Computed values

r2SCAN meta-GGA run on NiSi (space group Pnma), Mn on Si's site (remark: not checked against measurements) finished: defect formation energy relative to the lowest-energy Mn site at the Ni-rich limit where a native defect becomes spontaneous = 0.00 eV, defect formation energy relative to the lowest-energy Mn site at the Si-rich limit where a native defect becomes spontaneous = 3.07 eV, defect formation energy relative to the lowest-energy Mn site, with chemical potentials halfway between their extremes = 0.96 eV